compound, system, functional, Br-Al separation at the saddle point (bond formed in the reaction) [Å], H-F separation at the saddle point (bond formed in the reaction) [Å], H-Br separation at the saddle point (bond broken in the reaction) [Å], F-Al separation at the saddle point (bond broken in the reaction) [Å], lower bound for the TS imaginary mode (magnitude) [cm⁻¹]
α-AlF3(01-12) with one added AlF3 unit, "ligand transfer F* + HBr → Br* + HF, which hands Br to the added Al atom (originally bonded to 5 F), 1.92 nm² cell", r²SCAN+rVV10, 2.61, 1.16, 1.68, 1.81, 246